DFT results

Formula; Symmetry; Case; Theory; Remark; Result
hydroxylated monoclinic HfO2(-111), with 2.3 terminal OH and 2.3 bridging OH per nm²; -; "surface Hf atom (bonded to 5 O, and to O of the adsorbate; 1.5 Å below the adsorbate-free surface's top heavy atom) beside intact adsorbed MeCHO, coverage 0.76 per nm²"; r2SCAN ΔSCF on r2SCAN+rVV10 geometries; "its lab check passed, but had no case like this; a bond of the surface opens; less sure for a transition metal in a compound"; "Hf 4f7/2 binding energy shift relative to the substrate peak -0.11 eV; Hf 4f7/2 XPS shift due to initial-state effects, measured from the substrate's own peak -0.33 eV; final-state contribution to the Hf 4f7/2 core-level shift relative to the substrate peak 0.22 eV"
reaction TaBr5* + AlH3* → AlH3Br* + TaBr4* on the Al-terminated Al3Ta(110) surface; -; -; harmonic transition-state theory on rev-vdW-DF2; this method missed its lab check on barriers; "log10 k_fwd (s⁻¹ per site, unit coverages) at 200 °C 4.3; log10 k_fwd (s⁻¹ per site, unit coverages) at 300 °C 5.8; log10 k_fwd (s⁻¹ per site, unit coverages) at 400 °C 6.9; log10 of the reverse rate constant in s⁻¹ at 300 °C, per site at unit coverages -4.1"
GaAl7N8; Cm; La on Al's site, an ordered alloy, on the 2a site with 4 N neighbours at a mean 1.90 Å, in the growth that favours it most, with chemical potentials relative to the elements of -2.21 eV for La and -2.23 eV for Al; r2SCAN with HSE06 band edges; "not converged with the cell's size; not checked against measurements"; "E_form at the VBM (q = 0) 3.27 eV; E_form at the VBM (q = -1) 8.98 eV; defect formation energy at mid-gap 3.27 eV"
splitting of GeH3-OH at its Ge-O bond by HCl with water as the solvent; -; 3 extra explicit H2O, [preassociated etchant] = 1 M, associative mechanism; r2SCAN-D4/SMD//B3LYP-D4; this method missed its lab check; "largest free energy barrier at 25 °C measured from the reactants or any preceding minimum 24.8 kJ mol⁻¹; log10 of the Eyring rate constant per bond (s⁻¹) at 25 °C and 1 M preassociated etchant 8.4"
gas-phase dissociative ionization e⁻ + AlH(OiPr) → Al(OiPr) + H⁺ + 2 e⁻; -; -; ωB97M-V//ωB97X-D3(BJ); not checked against measurements; thermodynamic threshold energy at 0 K 14.74 eV
a-TiO2 slab with 4.1 surface OH per nm²; -; "reaction [C4H12NSi]* + Ru(tmm)(CO)3 → [C4H12NSi]Ru(tmm)(CO)2* + CO (Ru(tmm)(CO)3 = tricarbonyl(trimethylenemethane)ruthenium) at a full inhibitor layer of bis(dimethylamino)dimethylsilane (bound by SiMe2(NMe2)2 + H* → SiC4H12N* + C2H7N; 2.0 per nm²), 1.46 nm² periodic slab, gas held at 10 Pa"; transition-state theory on r2SCAN+rVV10; "not checked against measurements; an unconfirmed saddle; one patch of a glass that a learned potential made; with estimated vibrations"; "log10(ν / s⁻¹) of the reaction out of the adsorbed state at 250 °C 12.5; log10 of the surface reaction rate constant relative to the adsorbed state, k in s⁻¹, T = 250 °C -5.4"
am-InGaZnO4; -; "O atom (of a hydroxyl; neighbours In at 2.18 Å (which has 5 O), In at 2.23 Å (6 O), In at 2.52 Å (6 O); H at 0.970 Å; 0.97 Å from the defect) at interstitial H (charge +1; as a hydroxyl; nearest metals In at 2.6 Å, In at 2.6 Å, In at 2.8 Å, Ga at 3.3 Å and In at 3.3 Å)"; LAK ΔSCF on r2SCAN geometries; "a learned potential made the glass; without the cell's charged background, about 0.2 eV higher per unit of positive charge"; oxygen 1s core-level binding energy minus its mean value in the film without defects 2.00 eV
oxygen vacancy in amorphous mixed Ga–Zn oxide, metal ratio Ga:Zn = 1:5; -; simulation cell of 150 atoms, sample ID 7; DD-PBE0 + transition-state theory with r2SCAN prefactors; "a learned potential made the glass; not checked against measurements; corrected for the glass's own relaxation"; "activation energy of the defect diffusion coefficient, charge +2, 100–400 °C 1.50 eV; Arrhenius pre-exponential of the diffusivity as log10(D0 in cm²/s), q = +2, T = 100–400 °C -1.6"
Re at the Σ13 (510)[001] symmetric tilt grain boundary in bcc Mo; -; one solute atom per 0.76 nm²; PBEsol; only its sign in r2SCAN was checked against measurements; Rice-Wang strengthening energy per solute atom (positive = strengthening, negative = embrittling), solute left at its as-cleaved site 0.21 eV
zinc-blende InP; -; N_P-V_In pair, most favourable atomic arrangement for each defect charge; HSE06; -; "defect relaxation volume in charge state -3 at EF = E_VBM -31.9 Å3; V_rel (q = -3, EF = CBM) -74.4 Å3; dE_f/dε_∥ ((001) biaxial strain, tension positive, charge state -3, EF = E_VBM) 128 meV/%; strain derivative of the defect formation energy for uniaxial stress along [110] (tensile strain positive), charge state -3, EF at the VBM, minimum over defect orientations 44 meV/%; max. dE_f/dε over orientations (uniaxial stress ∥ [110], tensile ε > 0, q = -3, EF = E_VBM) 83 meV/%"
amorphous In-Ga oxide (In:Ga = 3:1); -; In atom (bonded to 6 O at 2.14 to 2.28 Å), defect-free, quenched sample 3; LAK on r2SCAN geometries; "such values missed their lab check, which had only other elements; a learned potential made the glass"; QCC C_Q for In-115 201 MHz
interstitial O at the asymmetric 22° grain boundary (10 -9 -1 7)/(5 -11 6 7) in hcp Ru; -; site ranked 55 of 136 from the most stable by a learned potential, 0.84 solute atoms per nm²; r2SCAN + Landauer transport; this method missed its lab check on pure metals' clean boundaries; "change in specific resistance relative to the clean grain boundary -0.008 fΩ m²; AR 0.654 fΩ m²; mean electron reflection probability for incidence from the (10 -9 -1 7) grain 50.4 %; mean electron reflection probability for incidence from the (5 -11 6 7) grain 51.6 %; G/A (Landauer) 0.7792 ×10¹⁵ S/m²"
amorphous In-Ga oxide (In:Ga = 1:1); -; "O atom (bonded to 2 In and 1 Ga; to 2 In and 2 Ga without the defect; 3.46 Å from the defect) at interstitial H (charge -1; as a hydroxyl; nearest metals In at 2.4 Å, Ga at 2.5 Å, In at 2.5 Å, In at 2.7 Å and Ga at 3.0 Å)"; HSE06 on r2SCAN geometries; "such values missed their lab check; a learned potential made the glass; metals trap two of the electrons, and in HSE06 such forms are almost never as stable as charge +1; includes a lasting rearrangement of the glass"; ¹⁷O quadrupole coupling C_Q (eQV_zz/h) 4.54 MHz
Si(111) capped by a monolayer of H, one on each topmost Si; -; etch step (*Si)GeHF2 → *SiF + GeHF(g) (GeHF leaving), 1.15 nm² surface cell; r2SCAN+rVV10; this method missed its lab check on desorption; E_rxn to the isolated products 1.26 eV
Al-to-Ti transfer of CH3CH(CH2)CH3 on Al-terminated Al3Ti(110) (Al(CH3CH(CH2)CH3)3F* + TiF3* → Al(CH3CH(CH2)CH3)2F* + Ti(CH3CH(CH2)CH3)F3*); -; -; optB88-vdW//rev-vdW-DF2; this method puts whole depositions too far uphill; reaction energy with each species adsorbed separately -0.58 eV
Pca2₁ ZrO2 with 9.38% Ce on the cation sites; -; cell and ions relaxed to zero stress, single Zr29Ce3O64 SQS cell; r2SCAN+rVV10; -; "a 5.297 angstrom; lattice parameter b 5.100 angstrom; lattice constant c 5.127 angstrom"
gas-phase reaction SiCl3(NMe2) → SiCl3 + NMe2; -; -; ωB97M(2)//PBE0-D3(BJ); not checked against measurements; bond dissociation energy at 298 K (as an enthalpy) 416.3 kJ mol⁻¹
gas-phase oxidative-addition pathway from RhCl(PF3)2 + SiH4 to RhH(SiH3)Cl(PF3)2; -; -; ωB97X-D3(BJ); -; Hirshfeld charge on Rh in the product 0.08 e
Cu; Fm-3m; freestanding (110) thin film (t = 0.76 nm), slab of 6 atomic layers, ordered H adlayer (5.5 atoms/nm²) on the top surface; PBEsol on rescaled r2SCAN geometries; -; density of states at the Fermi energy per conductor atom 0.247 states/(eV atom)
gas-phase reaction Ge(CF3)4 → Ge(CF3)3 + CF3; -; -; ωB97M(2)//PBE0-D3(BJ); -; bond dissociation energy at 298 K (as an enthalpy) 310.8 kJ mol⁻¹
gaseous InH2(tBu); -; name: (tert-butyl)dihydridoindium; binary-encounter-Bethe (BEB) theory on Hartree-Fock orbitals with an ωB97M-V threshold; not checked against measurements; "rate coefficient for ionization by electron impact (Maxwell–Boltzmann distribution, k_BT_e = 2 eV) 4.9e-16 m³/s; rate coefficient for ionization by electron impact (Maxwell–Boltzmann distribution, k_BT_e = 3 eV) 3.5e-15 m³/s; rate coefficient for ionization by electron impact (Maxwell–Boltzmann distribution, k_BT_e = 5 eV) 2.1e-14 m³/s; rate coefficient for ionization by electron impact (Maxwell–Boltzmann distribution, k_BT_e = 10 eV) 1.1e-13 m³/s"
GaSb (gallium antimonide); F-43m; C substituting for Sb at the (110) antiphase boundary, charge state -1, relative to its bulk site; PBEsol on rescaled r2SCAN geometries (VASP); not checked against measurements; "site energy at 1.2 Å from the fault center with 3 Ga and 1 Sb neighbors 0.173 eV; site energy at 3.2 Å from the fault center with 4 Ga neighbors -0.012 eV"
bond scission of adsorbed BCl2 that gives BCl* and Cl* on tungsten (110); -; -; optB88-vdW//rev-vdW-DF2; the same calculation in rev-vdW-DF2 missed its lab check; activation energy (Ea) relative to the adsorbed reactant state 0.04 eV
Ag_4 supported on non-terminated Ge(100) with a p(2×2) buckled-dimer structure; -; most stable isomer lying flat on the surface; r2SCAN+rVV10; -; "smallest Ag-Ag separation within the cluster 2.74 angstrom; shortest interatomic distance to Ge in the surface 2.67 angstrom; total Bader charge of the cluster 0.32 e; sum of the Hirshfeld spin moments of the cluster atoms 0.0 Bohr magnetons; metal–support adhesion energy of the whole cluster, with the free cluster held in its adsorbed shape (positive if bound) 6.12 eV"